First-principles data

* one Rh atom filling a monovacancy 4.6 Å beneath the W(100) surface: rev-vdW-DF2 signed vertical distance of Rh above the clean slab's top atoms -4.68 Å, Rh displacement from the ideal lattice site 0.03 Å, r(Rh–nearest W) 2.75 Å, Bader charge on Rh -0.78 e, maximum host-atom displacement 0.06 Å
* substitutional Rh at the Co site 0.2 Å below the Al/Co-terminated CoAl(110) surface: rev-vdW-DF2 signed vertical distance of Rh above the clean slab's top atoms -0.11 Å, Rh displacement from the ideal lattice site 0.09 Å, r(Rh–nearest Al) 2.47 Å, r(Rh–nearest Co) 2.85 Å, Bader charge on Rh -2.18 e, maximum host-atom displacement 0.06 Å